Computed values

We ran HSE on TiHfB2 [Amm2] and found that its computed E$_{gap}$ is 0.0 eV. We ran HSE12 on Ra2SrSe3 [Immm] and found that its computed E$_{gap}$ is 3.3 eV. We ran PET-MAD-S 1.6 (machine-learned potential) on tetragonal W$_8$Hg [No. 139] and found that its min. optical phonon freq. at Γ (imag. as negative) is 67.85 cm⁻¹. When orthorhombic strontium yttrate [No. 63] is calculated with GGA-PBEsol, the K$_0$ is 127 GPa. We ran HSE on monoclinic Mg$_3$VO$_4$ [No. 13] and found that its volume is 9 Å^3/atom. We ran HSEsol on cubic Sc$_2$ZnAg [No. 225] and found that its computed E$_{gap}$ is 0.0 eV. When Li2SrGeS4 [I-42m] is calculated with HSE, the theoretical density is 2.987 g/cm3, the mean nearest-neighbour (NN) spacing is 2.384 Å, the length of lattice vector a is 6.542 Å, the unit cell dimension c is 7.857 Å and the mean distance d$_{avg}$ of the 8 nearest atoms from the Sr site is 3.153 Å. In experiments on it, the density is 3.027 g/cm³ (tetragonal, calculated from X-ray cell) and a = 6.542, c = 7.751 Å (tetragonal). When tetragonal Cs$_2$PbBr$_2$ClI [No. 107] is calculated with GGA-PBEsol, the relative permittivity ε$_r$ (electronic contribution, averaged over directions) is 3.788 and the mean long-wavelength refractive index is 1.946. When tetragonal Y$_3$Ni$_2$Ag [No. 123] is calculated with PET-OMat-S (machine-learned potential), the K$_0$ is 76 GPa. When monoclinic La$_4$Ga$_2$Si$_5$Ge [No. 5] is calculated with r²SCAN, the volume is 22 Å^3/atom. We ran GGA-PBEsol on monoclinic Pb$_5$Se$_4$Te [No. 12] and found that its K$_0$ is 51 GPa. When trigonal GaBP$_2$ [No. 156] is calculated with r²SCAN, the computed E$_{gap}$ is 0.4 eV. We ran r²SCAN on NaTlAu2Te2 [P-3m1] and found that its length of lattice vector a is 4.677 Å, its unit cell dimension c is 8.999 Å, its theoretical density is 8.538 g/cm3 and its mean nearest-neighbour (NN) spacing is 2.964 Å. When rhombohedral SrCaO$_2$ [No. 166] is calculated with vdW-DF-C09, the min. optical phonon freq. at Γ (imag. as negative) is 148.6 cm⁻¹. When tetragonal BaIn$_2$Te$_4$ [No. 125] is calculated with PET-OMAD-S (machine-learned potential), the enthalpy of formation is -0.7 eV atom⁻¹. When Zn3SSeTe [Imm2] is calculated with MACE-MPA-0 (machine-learned potential), the maximum zone-centre phonon frequency ω$_{max}$ of the modelled cell is 260.3 cm⁻¹. We ran OFR2 on orthorhombic Ba$_5$SSe$_4$ [No. 71] and found that its computed E$_{gap}$ is 2.1 eV. We ran GGA-PBEsol on orthorhombic Li$_3$VS$_2$Se$_2$ [No. 35] and found that its static relative permittivity is 4. We ran r²SCAN on orthorhombic disodium trisulfide [No. 43] (remark: without LO-TO splitting) and found that its highest optical phonon frequency at Γ is 471 cm⁻¹. When monoclinic In$_2$AlGaTe$_4$ [No. 5] is calculated with AM05, the volume is 36 Å^3/atom. We ran HSE on monoclinic Ge$_2$BiInTe$_5$ [No. 8] and found that its conduction-band effective mass is 0.19 m₀. When tetragonal Si$_3$C$_2$Ge [No. 119] (+1.5% (100) biaxial strain) is calculated with N12, the volume is 13 Å^3/atom. We ran HSE on BaCaMo4O8 [Amm2] (+3.6% uniaxial strain along [001]) and found that its density of states N(E) averaged over approximately E$_F$ ± 0.4 eV is 0.181 states/eV per atom, its E$_{strained}$ − E$_{unstrained}$ is 13.14 meV/atom and its σ (uniaxial, tension positive) is 10.08 GPa. When BaSrZnAs2 [Cmc2_1, orthorhombic] (constrained to the BaSrZnP2 lattice) is calculated with GGA-PBEsol, the computed E$_g$ (direct) is 0.507 eV.